Computed values

* Al₂GaP₃ [Imm2, #44], uniaxial [100] strain of +2%, laterally clamped: r2SCAN elastic strain energy 4.193 meV atom⁻¹, tension-positive uniaxial stress 3.300 GPa